DFT results

We ran r²SCAN on garnet-type Ca3Ge3V2O12 and found that its ΔEf is -2.61 eV per atom. We ran HSE06+D3 on KTlBr4 in Pnna and found that its ΔEf is -1.06 eV per atom. We ran r²SCAN on Pt3Bi2S2 in I213, No. 199 and found that its ΔEf is -0.38 eV per atom. When In3GeO6 in R-3 is calculated with r²SCAN, the ΔEf is -1.67 eV per atom. When MgTiIn2 in P4/mmm is calculated with r2SCAN+rVV10, the ΔEf is -0.15 eV per atom. When CdGaSbTe in R3m, No. 160 is calculated with r²SCAN, the ΔEf is -0.36 eV per atom. We ran r²SCAN on PrGeO in R-3m, No. 166 and found that its ΔEf is -2.23 eV per atom. We ran r²SCAN on YRh3As2 in Pmmn and found that its ΔEf is -0.94 eV per atom. When Pd2InAl in P4/mmm, No. 123 is calculated with GGA-PBEsol, the ΔEf is -0.73 eV per atom. When Cu4MnSe4 in I-42m is calculated with r²SCAN, the ΔEf is -0.34 eV per atom. We ran r²SCAN on AgZn2InS4 in Pmn21, No. 31 and found that its ΔEf is -0.77 eV per atom. We ran r²SCAN on MnPtAl in P63/mmc, No. 194 and found that its ΔEf is -0.83 eV per atom. We ran r2SCAN+D4 on ScBr (scandium monobromide) in R-3m, No. 166 and found that its ΔEf is -1.33 eV per atom. When Nd2ZnSi3 in P6/mmm, No. 191 is calculated with r²SCAN, the ΔEf is -0.74 eV per atom. We ran rev-vdW-DF2 on Bi2Ge2S5 in P-3m1 and found that its ΔEf is -0.34 eV per atom. When GeSb2O5 in C2/c, No. 15 is calculated with HSE06, the ΔEf is -1.40 eV per atom. When In3VO6 in Ia-3, No. 206 is calculated with r2SCAN+U, the ΔEf is -2.05 eV per atom. We ran r²SCAN on CaPbZr2O6 in P1, No. 1 and found that its ΔEf is -3.13 eV per atom. We ran r²SCAN on Nb2BC in Cmcm, No. 63 and found that its ΔEf is -0.73 eV per atom. We ran r²SCAN on Cs2Ti4O9 (caesium tetratitanate) in C2/m, No. 12 and found that its ΔEf is -3.10 eV per atom. We ran r²SCAN on luzonite Ga3AlAs4 and found that its ΔEf is -0.49 eV per atom. When Sr2OTe in P4/nmm, No. 129 is calculated with HSEsol, the ΔEf is -2.16 eV per atom. We ran r2SCAN+U on Li3NiFe4O8 in P1, No. 1 and found that its ΔEf is -1.77 eV per atom. When Au3Hg7 in C2/m, No. 12 is calculated with r²SCAN, the ΔEf is 0.04 eV per atom. When SnTe (stannous telluride) in Pnma, No. 62 is calculated with r2SCAN+rVV10, the ΔEf is -0.27 eV per atom. Measurements on SnTe (cubic, Fm-3m) find a formation enthalpy of -0.317 eV/atom. We ran r²SCAN on TiRuSi in Ima2, No. 46 and found that its ΔEf is -0.92 eV per atom. We ran r²SCAN on Cu4TiSe4 in P-43m, No. 215 and found that its ΔEf is -0.58 eV per atom. We ran r²SCAN on Ba2AuCd5 in Amm2, No. 38 and found that its ΔEf is -0.36 eV per atom. When hexagonal LiBH4 in P63mc is calculated with r²SCAN, the ΔEf is -0.34 eV per atom. In the lab, LiBH4 (Pnma) shows a formation enthalpy of -0.318 eV/atom (298 K). We ran r2SCANh on Pr2Ti2O5S2 in I4/mmm, No. 139 and found that its ΔEf is -3.19 eV per atom. We ran r²SCAN on BaGeO3 (barium metagermanate) in P63/mmc, No. 194 and found that its ΔEf is -2.39 eV per atom. When GdCu2 in Imma, No. 74 is calculated with r²SCAN, the ΔEf is -0.20 eV per atom.